Calculated properties

* aqueous [MoO(SO4)(OH)(H2O)3], distorted octahedral, doublet, ligand bound by 1 sulfuryl O; ligand, in any protonation state: sulfate: ωB97M-V/SMD//B3LYP-D4 with no outer waters Wiberg bond index between Mo and the ligand's sulphuryl O 0.62, Mo–oxo Wiberg bond index 1.96, Wiberg index W_Mo–OH 0.88, minimum molybdenum–water Wiberg bond index 0.21, max Wiberg BO for Mo–aqua bonds 0.35